Calculated properties

crystal & space group & case & method & remark & m$_{e}$* [m0] \\
\hline
C$_{6}$Cl$_{4}$S$_{4}$ & P2$_{1}$/c, #14 & +2.4% [001] uniaxial strain, lateral dimensions fixed & rVV10 & - & 1.47 \\
Cs2H2Te & C2/c & +1% biaxial strain in the (010) plane & r2SCAN & - & 0.59 \\
C$_{4}$H$_{4}$N$_{6}$S$_{2}$ & C2/c, #15 & at 4 GPa & HLE16 & doubtful & 5.42 \\
AgAuSnO$_{2}$ & C2/c, #15 & - & mBJ & - & 0.50 \\
LiBi$_{4}$Nb$_{3}$O$_{14}$ & C2/c, #15 & +3% shear deformation between [001] and [010] & LDA & - & 1.15 \\
MgTlO6I & P312 & - & r2SCAN & - & 0.23 \\
C$_{10}$H$_{14}$O$_{4}$Pt & P$\bar{1}$, #2 & - & r2SCAN+rVV10 & doubtful & 2.57 \\
C$_{7}$H$_{4}$I$_{2}$Se & P2$_{1}$/m, #11 & - & LDA & doubtful & 1.74 \\
Sr$_{2}$MgH$_{6}$ & P$\bar{3}$m1, #164 & - & HSE06 & doubtful & 0.39 \\
ordered Ba$_{0.5}$Sr$_{0.5}$GaH$_{5}$ & Imm2, #44 & - & r2SCAN & - & 0.36 \\
TiSSe & I2$_{1}$2$_{1}$2$_{1}$, #24 & uniaxial strain ε = +2% along [010] & GFN1-xTB (tight binding) & doubtful: it relaxed to a cell whose proportions differ from the given one's by over 8% & 2.95 \\
Bi$_{2}$WO$_{6}$ & Aea2, #41 & ε$_{biax}$ = -3% in the (001) plane & PBEsol & doubtful & 1.52 \\
2H-WSe$_{2}$ & - & +3.38% shear deformation between [1$\bar{1}$00] and [11$\bar{2}$0] & r2SCAN & doubtful & 0.52 \\
Sr4Zr3O10 & I4/mmm & +3% uniaxial strain along [100], other dimensions held & TM & - & 0.54 \\
Pb$_{3}$SnHf$_{2}$O$_{9}$ & P4/mmm, #123 & at 1.5 GPa & PBEsol & doubtful & 0.27 \\
C$_{6}$H$_{8}$B$_{2}$O$_{4}$ & P$\bar{1}$, #2 & under biaxial strain of +2.4% in the (010) plane, other dimensions fixed & rVV10 & - & 1.67 \\